1. SnC5ONH4SCl (P-1): r2SCAN+rVV10 mean Bader charge (Cl) -0.70 e
2. LaZrSe3 (Cmcm): r2SCAN+rVV10 mean Bader charge (La) 1.77 e, mean Bader charge (Zr) 1.87 e, mean Bader charge (Se) -1.21 e
3. potassium lead chloride K2Pb5Cl12 (C2/m): r2SCAN+rVV10 mean Bader charge (K) 0.85 e, mean Bader charge (Pb) 1.34 e, mean Bader charge (Cl) -0.70 e
4. Ta-Cu-Zn compound TaCuZn (I4mm): r2SCAN mean Bader charge (Ta) 0.65 e, mean Bader charge (Cu) -0.46 e, mean Bader charge (Zn) -0.19 e
5. hafnium cobalt nitride Hf3CoN (Cmcm): r2SCAN mean Bader charge (Hf) 1.36 e, mean Bader charge (Co) -2.11 e, mean Bader charge (N) -1.97 e
6. calcium yttrium copper germanide CaYCu2Ge2 (P-3m1): r2SCAN mean Bader charge (Ca) 1.42 e, mean Bader charge (Y) 1.76 e, mean Bader charge (Cu) -0.47 e, mean Bader charge (Ge) -1.12 e
7. Rb2Al2Si3O10 (Fdd2): r2SCAN mean Bader charge (Rb) 0.90 e, mean Bader charge (Al) 2.58 e, mean Bader charge (Si) 3.33 e, mean Bader charge (O) -1.70 e
8. Hf-Ir-Zn compound Hf2IrZn (P21/m): r2SCAN mean Bader charge (Hf) 1.59 e, mean Bader charge (Ir) -2.42 e, mean Bader charge (Zn) -0.75 e
9. Sc-Ru-Pt compound Sc2RuPt (Fm-3m): r2SCAN mean Bader charge (Sc) 1.59 e, mean Bader charge (Ru) -1.26 e, mean Bader charge (Pt) -1.93 e
10. La2NiBi (Pnma): r2SCAN+rVV10 mean Bader charge (La) 1.23 e, mean Bader charge (Ni) -0.93 e, mean Bader charge (Bi) -1.54 e
11. La-Y-Mg compound La3Y2Mg (P4/mmm): r2SCAN mean Bader charge (La) 0.25 e, mean Bader charge (Y) -0.08 e, mean Bader charge (Mg) -0.59 e
12. thallium silver scandium chloride TlAgScCl6 (C2): r2SCAN+rVV10 mean Bader charge (Tl) 0.82 e, mean Bader charge (Ag) 0.85 e, mean Bader charge (Sc) 2.02 e, mean Bader charge (Cl) -0.61 e